Task: estimate the DFT-PBE result for W replacing Mo in MoCo$_{2}$ in #141 ((001)-oriented, in-plane biaxial strain of -1.2%, 1 of 8 sites doped) (remark: doubtful: it includes the strain energy of another functional's geometry).
Answer: substitution energy E$_{sub}$ 0.0 eV

Q: What does DFT-PBEsol give for Te replacing As in Hg$_{2}$AsI in #160 (substituted fraction x = 1/7)?
A: The substitution energy E$_{sub}$ is -0.1 eV.

Q: What does DFT-PBE give for Sb replacing Te in Li$_{5}$GaN$_{2}$Te in #123 (substituted fraction x = 1/4) (remark: doubtful: it includes the strain energy of another functional's geometry)?
A: The substitution energy E$_{sub}$ is 1.7 eV.

Task: estimate the PET-OMat-S (machine-learned potential) result for Zn substituting for Mg in Mg2WB6 in P6/mmm (1 in 8).
Answer: substitution energy E$_{sub}$ 1.4 eV